With HSE06 under pressure (with r²SCAN+rVV10's cells and pressures), we obtain for Ba4AsCl5 (No. 71) a derivative of the minimum direct HSE06 bandgap with respect to ln V of 1.52 eV.

With r²SCAN+rVV10, we obtain for Ti3W2O11Cl2 (P1) an atomic volume of 14 Å3/atom.

With r²SCAN+rVV10, we obtain for NaAu2P (No. 141) a net magnetic moment μ of 0.0 μ_B/atom.

Calculations on ZnTi(BO3)2 (No. 148) with HSE06 yield a calculated energy gap of 4.5 eV.

Calculations on antifluorite Rb2Se (Fm-3m) with PBE yield an E_f of -1.1 eV per atom.

Calculations on V9O8Cl2 (R-3m) with r²SCAN+rVV10 yield an E_f of -2.1 eV per atom.

With r2SCAN, we obtain for Os4Pt (P63/mmc) an E_f of 0.1 eV per atom.

With r2SCAN, we obtain for W3Os4B3 (No. 186) an atomic volume of 12 Å3/atom.

With r2SCAN, we obtain for K2Cd(N3)4 (No. 82) a net magnetic moment μ of 0.0 μ_B/atom.

With HSE06, we obtain for In2TiCl6 (No. 225) a calculated energy gap of 2.1 eV.

Calculations on Ca2CrNbO6 (No. 14) with PBE yield an E_f of -2.7 eV per atom.

With r²SCAN+U+rVV10, we obtain for MoCl4 (No. 162) an atomic volume of 25 Å3/atom.

With r²SCAN+rVV10, we obtain for In2Po2Te (Cc) an atomic volume of 38 Å3/atom.

With r2SCAN, we obtain for BaGd2Se4 (No. 227) a net magnetic moment μ of 0.0 μ_B/atom.

With r2SCAN, we obtain for CsCoO2 (No. 64) an atomic volume of 19 Å3/atom.

Calculations on KBiO2 (No. 15) with PBE yield a ρ of 5.72 g/cc, an E_compound − E_competing phases of -38 meV atom⁻¹ and a cohesive energy of the solid of 3.78 eV per atom.

With PBEsol, we obtain for TaOs3SiB (No. 189) (compare: mixture) a PBEsol equilibrium volume of 12.64 Å3/atom and an E_form at the PBEsol level of -0.438 eV per atom.

With r2SCAN, we obtain for Cs2LiYH6 (Fm-3m) a ρ of 3.34 g/cc and a cohesive energy of the solid of 2.47 eV per atom.

With r2SCAN, we obtain for NaTi2O4 (Imma) a calculated energy gap of 0.0 eV.

With HSE06, we obtain for AgBa2ScO4 (No. 123) a calculated energy gap of 3.2 eV.

With DD-r²SCANH with spin-orbit coupling, we obtain for K4Na2TeO6 (No. 14) a DD-r²SCANH E_g(min. direct) − E_g(fundamental) of 0.00 eV.

With r2SCAN, we obtain for KPb2AcO6 (Pmn21) a first-step weight loss due to O2 release of 1.0 %.

Calculations on Pa (No. 166) with optB86b-vdW yield a calculated energy gap of 0.0 eV. As measured, Pa (phase not stated) has a band gap of 0 eV (metallic, no gap).

Calculations on BiHgO2Br (No. 60) with HSE06 yield a calculated direct band gap of 2.78 eV.